DFT results

| Formula | Case | Method | Work function [eV] |
|---|---|---|---|
| BeSnSb2 | (110) film, about 11 Å thick (on the ordered crystal's own axes), with Bi for the outermost Sb | PBEsol | 4.28 |